Q: What does HSE06 hybrid DFT give for trigonal GeIn4STe6 (P-3m1, no. 164) ((0001) in-plane biaxial strain of -3%, no out-of-plane cell relaxation)?
A: The D(E) averaged from about 0.4 eV below to about 0.4 eV above EF is 0.195 states/eV per atom.

Task: estimate the r²SCAN+SOC result for monoclinic BiSc4Se3 (P2/c, no. 13).
Answer: D(E) averaged from about 0.4 eV below to about 0.4 eV above EF 0.555 states/eV per atom

Task: estimate the DFT (PBEsol) result for orthorhombic NiPt5Fe6 (Immm, no. 71) (-1% biaxial strain parallel to (100)).
Answer: D(E) averaged from about 0.4 eV below to about 0.4 eV above EF 0.789 states/eV per atom, spin polarization near the Fermi level -26.46 %, max. atomic spin moment ms 2.843 μB, E_strain 2.402 meV/atom and average of the two in-plane principal stresses (tension taken as positive) -3.084 GPa

Q: What does r2SCAN meta-GGA give for orthorhombic CaLi2AsP (Fmm2, no. 42) (ordered, space group Fmm2)?
A: The D(E) averaged from about 0.4 eV below to about 0.4 eV above EF is 0.106 states/eV per atom and the energy relative to the I4mm ordering is -1.018 meV/atom.

Task: estimate the AM05 result for Ca2Ni6Cu3Ag (Imm2) (+1.5% uniaxial strain along [001]).
Answer: D(E) averaged from about 0.4 eV below to about 0.4 eV above EF 1.078 states/eV per atom

Task: estimate the DFT-LDA result for orthorhombic AuUCsTe3 (Cmcm, no. 63).
Answer: D(E) averaged from about 0.4 eV below to about 0.4 eV above EF 1.166 states/eV per atom, spin polarization near the Fermi level 98.37 % and max. atomic spin moment ms 1.988 μB

Task: estimate the DFT (PBEsol) result for tetragonal Cr2W4NbZrN4 (I4mm, no. 107) (-1.2% axial strain in the [001] direction).
Answer: D(E) averaged from about 0.4 eV below to about 0.4 eV above EF 0.354 states/eV per atom, E_strain 2.834 meV/atom and uniaxial stress (tension positive) -6.217 GPa

Task: estimate the DFT (PBEsol) result for WCo4NiSi9 (R3m).
Answer: D(E) averaged from about 0.4 eV below to about 0.4 eV above EF 0.333 states/eV per atom

Task: estimate the rev-vdW-DF2 result for ScTl3C3 (P63/mmc).
Answer: D(E) averaged from about 0.4 eV below to about 0.4 eV above EF 0.236 states/eV per atom

Q: What does r2SCAN meta-GGA give for SiSb2Te4 (R-3m) (R-3m order with 20% unlike pairs)?
A: The D(E) averaged from about 0.4 eV below to about 0.4 eV above EF is 0.366 states/eV per atom.

Q: What does HSE06 hybrid DFT give for monoclinic Sn5Zn2Hf4 (P2/m, no. 10)?
A: The D(E) averaged from about 0.4 eV below to about 0.4 eV above EF is 0.459 states/eV per atom.

Task: estimate the r2SCAN meta-GGA result for monoclinic Al6Ga2N4Sb3As (Cm, no. 8) (+3% axial strain in the [010] direction).
Answer: D(E) averaged from about 0.4 eV below to about 0.4 eV above EF 0.176 states/eV per atom, E_strain 4.164 meV/atom and uniaxial stress (tension positive) 2.722 GPa